Calculations on K2NpI4Cl2 [C2/m] with r2SCAN+U yield a magnetic moment of 0.00 μB per atom.
Calculations on In1 La1 Y2 [Imm2] with r²SCAN yield an interband ε2 (3 eV) of 11 and an interband ε2 (5 eV) of 5.5.
Calculations on K6 O1 Po2 [P-3m1] with r2SCAN shifted to the HSE06 gap + SOC yield a refractive index at long wavelengths of 2.08, an electronic permittivity of 4.33, a refractive index at 589 nm of 2.32, a birefringence at long wavelengths of 0.016, a birefringence at 589 nm of 0.039 and an onset of direct absorption at 1 per μm of 1.78 eV.
Calculations on Pd5 Sr1 Te2 [Immm] with r²SCAN yield a plasma frequency of 3.25 eV, a rms Fermi velocity of 3.94 ×10⁵ m/s, a resistivity times mean free path of 19.8 ×10⁻¹⁶ Ω m², a lowest plasma frequency of 2.84 eV, a highest plasma frequency of 3.83 eV and a resistivity times mean free path along best axis of 14.4 ×10⁻¹⁶ Ω m².
With r²SCAN, we obtain for Cs10CaSn12 [I-43m] a bulk over shear modulus of 1.90, a longitudinal sound speed of 2.45 km/s, a transverse sound speed of 1.36 km/s, a mean sound speed of 1.52 km/s, a Debye temperature of 127 K and a minimum lattice thermal conductivity of 0.23 W/(m K).
Calculations on Cl6 K2 Mn1 V1 [P2<sub>1</sub>/c] with r2SCAN+U yield an electrons per atom (filled shells, Cl 3p) of 5.7 and a band centre from the valence band top (filled shells, Cl 3p) of -3.34 eV.
Calculations on CeFe2Cl8 [C2/m] with r2SCAN+U+rVV10 yield a magnetic moment of 0.00 μB per atom.
With r²SCAN, we obtain for Ba1 O6 [C2/c] an electrons per atom (filled shells, Ba 5p) of 6.0, a band centre from the valence band top (filled shells, Ba 5p) of -11.99 eV, an electrons per atom (filled shells, O 2p) of 4.0 and a band centre from the valence band top (filled shells, O 2p) of -5.11 eV.